DFT results

TaV<sub>3</sub>Cu<sub>2</sub> (P1, triclinic)
functional: DFT-r2SCAN
near-Fermi-level density of states (DOS, window half-width ≈ 0.4 eV): 0.851 states/eV per atom
energy per atom referenced to the Amm2 atomic arrangement: 19.87 meV per atom

NbWSn<sub>2</sub>Te<sub>8</sub> (Pmm2, orthorhombic)
functional: r2SCAN+rVV10
near-Fermi-level density of states (DOS, window half-width ≈ 0.4 eV): 0.573 states/eV per atom

SnSi<sub>2</sub> (Pmna, orthorhombic), +3% uniaxial strain along [010]
functional: LAK
near-Fermi-level density of states (DOS, window half-width ≈ 0.4 eV): 0.115 states/eV per atom

MnCo3Ga2 (P-3m1), at 1.5 GPa
functional: DFT-PBEsol
near-Fermi-level density of states (DOS, window half-width ≈ 0.4 eV): 0.658 states/eV per atom
near-E<sub>F</sub> spin polarization: 41.58 %
largest on-site spin moment: 2.681 μ_B

TiFePb (Cmcm, orthorhombic)
functional: DFT-r2SCAN
near-Fermi-level density of states (DOS, window half-width ≈ 0.4 eV): 0.827 states/eV per atom
largest on-site spin moment: 2.408 μ_B

V11Fe (Immm)
functional: DFT-PBEsol
near-Fermi-level density of states (DOS, window half-width ≈ 0.4 eV): 1.331 states/eV per atom
G<sub>VRH</sub>: 45.42 GPa
polycrystalline Young's modulus (Hill): 127.0 GPa
ν (Hill average): 0.398
speed of sound (longitudinal, polycrystalline): 6.292 km s⁻¹
v<sub>t</sub> (polycrystal): 2.590 km s⁻¹

TiNiAl<sub>4</sub> (P2/c, monoclinic)
functional: HSE12
near-Fermi-level density of states (DOS, window half-width ≈ 0.4 eV): 0.403 states/eV per atom

Cr<sub>2</sub>TiVN<sub>4</sub> (Cm, monoclinic), on the lattice of Cr2TiNbN4
functional: DFT-PBEsol
near-Fermi-level density of states (DOS, window half-width ≈ 0.4 eV): 0.456 states/eV per atom
largest on-site spin moment: 2.164 μ_B